formula, space group, case, theory, result
Zr4Ru7As6, Im-3m, (110) surface, r²SCAN, surface energy σ 1.83 J/m2
iron gallium germanide Fe9GaGe2, "P4/mmm, No. 123", -, r²SCAN, site magnetic moment (max.) 2.69 μB; μ0M 1.81 T; magnitude of the spin polarization at the Fermi level 19 %; magnetic energy difference ΔE = E_other − EFM (lowest-energy other order) 83 meV per magnetic atom
Hf5O9S, "P2_1/c, No. 14", (100) surface, r²SCAN, ionisation potential from a semi-local functional 7.11 eV; semi-local DFT electron affinity (EA) 4.44 eV
tantalum bismuth telluride Ta5Bi2Te2, "P4/mmm, No. 123", -, r²SCAN+rVV10, formation energy per atom -0.15 eV atom⁻¹
Ag15Cd8GaGe8S32, "P1, No. 1", -, r²SCANh, cell volume per atom 23.1 Å3/atom
Mg15OsBr6Cl26, R-3m, -, r²SCAN+rVV10, cell volume per atom 22.7 Å3/atom
rubidium gallium oxide RbGa3O5, "Pmma, No. 51", point defect H_i, "r²SCAN, against HSE06's band edges", "ΔE_form(H_i, q = +1, EF = E_VBM) for a H2 gas reservoir -2.21 eV"
gallium aluminum arsenide GaAl2As3, "Cc, No. 9", -, r²SCAN, magnetization M 0.00 Bohr magnetons per atom
barium aluminum oxide Ba3Al4O9, "P6_322, No. 182", -, HSE, cell volume per atom 16.6 Å3/atom
copper magnesium titanium oxide Cu2MgTiO4, "C2/m, No. 12", -, HSE, formation energy per atom -2.10 eV atom⁻¹
ScZr7Al6 intermetallic, "P-6m2, No. 187", -, r²SCAN, formation energy per atom -0.50 eV atom⁻¹
MnRh3IrGa3, Fd-3m, -, r²SCAN, magnetization M 0.58 Bohr magnetons per atom
Ba24O32RuThZr2, "P4/mmm, No. 123", -, r²SCANh, cell volume per atom 21.1 Å3/atom
NiAs-type ScTe, -, -, r²SCAN+rVV10, cell volume per atom 25.4 Å3/atom
Bi4GaIn6S18Tl, "Pm, No. 6", -, HSE06+D3, calculated E_gap 2.28 eV
manganese tungsten oxide Mn2WO6, "P4_2/mnm, No. 136", -, r²SCAN+U, calculated min. direct gap 1.49 eV; calculated band gap with SOC 1.42 eV